Relaxed structures from a DFT study of Ru at the Σ13 (320)[001] symmetric tilt grain boundary in fcc Cu

They can include metastable forms and reference structures, such as a clean host or a free molecule. Learned potentials proposed many of the starting structures, and made any amorphous part.

A slab (Cu149Ru), relaxed in r2SCAN with the first 24 atoms held:
150
Lattice="5.3635 6.4461 0 -5.3635 6.4461 0 0 0 37.28" pbc="T T F"
Cu 0.001 3.443 16.398
Cu -1.787 9.889 16.398
Cu 1.788 9.889 16.398
Cu 0.001 1.024 16.873
Cu -1.787 7.47 16.873
Cu 1.788 7.47 16.873
Cu -1.787 4.942 17.011
Cu 1.788 4.942 17.011
Cu 0.001 11.388 17.011
Cu -1.787 2.52 18.138
Cu 1.788 2.519 18.138
Cu -3.575 6.287 18.144
Cu 0.001 6.287 18.144
Cu 3.576 6.287 18.144
Cu 0.001 8.966 18.138
Cu -1.787 4.937 19.281
Cu 1.788 4.937 19.281
Cu 0.001 11.383 19.281
Cu 0.001 1.023 19.424
Cu -1.787 7.469 19.424
Cu 1.788 7.469 19.424
Cu 0.001 3.444 19.907
Cu -1.787 9.89 19.907
Cu 1.788 9.89 19.907
Cu 0.002 1.498 6.51
Cu -1.785 7.944 6.51
Cu 1.79 7.944 6.51
Cu -1.786 5.476 6.94
Cu 1.79 5.476 6.94
Cu 0.002 11.922 6.94
Cu -1.786 2.987 7.36
Cu 1.79 2.987 7.359
Cu 0.002 9.433 7.36
Cu -3.573 6.946 7.829
Cu 0.002 6.945 7.829
Cu 3.578 6.946 7.829
Cu -3.574 4.457 8.282
Cu 0.002 4.457 8.281
Cu 3.578 4.457 8.282
Cu 0.002 2.007 8.866
Cu -1.786 8.453 8.866
Cu 1.79 8.453 8.866
Cu -1.786 5.962 9.347
Cu 1.79 5.963 9.347
Cu 0.002 12.408 9.346
Cu -1.786 3.486 9.825
Cu 1.789 3.486 9.824
Cu 0.001 9.932 9.825
Cu -3.575 7.45 10.346
Cu 0.001 7.45 10.347
Cu 3.577 7.45 10.347
Cu -3.574 4.964 10.798
Cu 0.001 4.964 10.797
Cu 3.577 4.964 10.798
Cu 0.001 2.488 11.333
Cu -1.787 8.934 11.334
Cu 1.789 8.934 11.334
Cu 0.001 0.013 11.823
Cu -1.787 6.46 11.823
Cu 1.789 6.46 11.823
Cu -1.786 3.964 12.284
Cu 1.789 3.964 12.284
Cu 0.001 10.41 12.284
Cu -3.575 7.952 12.85
Cu 0.001 7.952 12.849
Cu 3.577 7.952 12.85
Cu -3.574 5.462 13.26
Cu 0.001 5.462 13.259
Cu 3.577 5.462 13.26
Cu 0.001 2.972 13.834
Cu -1.787 9.419 13.834
Cu 1.789 9.419 13.834
Cu 0.001 0.526 14.319
Cu -1.787 6.973 14.319
Cu 1.789 6.974 14.319
Cu -1.786 4.441 14.703
Cu 1.789 4.441 14.703
Cu 0.001 10.887 14.703
Cu -3.575 8.464 15.411
Cu 0.001 8.464 15.41
Cu 3.576 8.464 15.411
Cu -3.575 5.968 15.693
Cu 0.001 5.968 15.691
Cu 3.577 5.968 15.693
Cu -3.576 5.969 20.598
Cu 0.001 5.968 20.596
Cu 3.577 5.969 20.598
Cu -3.575 8.464 20.882
Cu 0.001 8.464 20.883
Cu 3.576 8.464 20.882
Cu -1.787 4.442 21.593
Cu 1.789 4.442 21.593
Cu 0.001 10.887 21.594
Cu 0.001 0.531 21.97
Cu -1.785 6.972 21.972
Cu 1.787 6.972 21.972
Cu 0.001 2.972 22.464
Cu -1.787 9.419 22.46
Cu 1.789 9.418 22.46
Cu -3.577 5.462 23.029
Cu 0.001 5.461 23.028
Cu 3.579 5.463 23.028
Cu -3.571 7.951 23.443
Cu 0.001 7.953 23.445
Cu 3.573 7.951 23.444
Cu -1.788 3.965 24.014
Cu 1.79 3.966 24.014
Cu 0.001 10.412 24.019
Cu 0.001 0.017 24.467
Cu -1.786 6.461 24.466
Cu 1.787 6.461 24.466
Cu 0.001 2.484 24.956
Cu -1.784 8.936 24.961
Cu 1.786 8.936 24.962
Cu -3.57 4.967 25.488
Cu 0.001 4.964 25.488
Cu 3.572 4.968 25.488
Cu -3.572 7.454 25.944
Cu 0.001 7.455 25.946
Cu 3.574 7.454 25.944
Cu -1.779 3.473 26.479
Cu 1.781 3.473 26.479
Cu 0.001 9.929 26.489
Cu 0.001 12.41 26.944
Cu -1.78 5.964 26.953
Cu 1.783 5.964 26.954
Cu 0.001 1.996 27.447
Cu -1.779 8.454 27.441
Cu 1.782 8.454 27.441
Cu -3.548 4.469 27.947
Cu 3.551 4.468 27.947
Cu 0.002 4.468 27.954
Cu -3.557 6.984 28.417
Cu 0.002 6.963 28.418
Cu 3.56 6.983 28.417
Cu -1.781 2.978 28.998
Cu 1.784 2.978 28.998
Cu 0.001 9.406 29.015
Cu -1.784 5.465 29.478
Cu 1.788 5.466 29.478
Ru 0.002 11.912 29.475
Cu 0.002 1.53 29.945
Cu -1.79 7.96 29.917
Cu 1.794 7.96 29.917
Cu 0.002 4.006 30.362
Cu -1.806 10.428 30.391
Cu 1.809 10.428 30.392
Cu -3.551 6.482 30.822
Cu 0.002 6.491 30.782
Cu 3.554 6.481 30.822
